{"formula": "Al6PAs5", "sg": "R3", "xc": "HSE", "onset of strong absorption (10 per μm) [eV]": 3.657, "reflectance at 589 nm [%]": 24.72, "refractive index at 589 nm": 2.978, "extinction coefficient at 589 nm": 0.000, "refractive index at 193 nm": 1.883, "extinction coefficient at 193 nm": 3.002}
{"formula": "C4H3N3", "sg": "Pc, #7", "xc": "rVV10", "formation energy [eV/atom]": 0.0}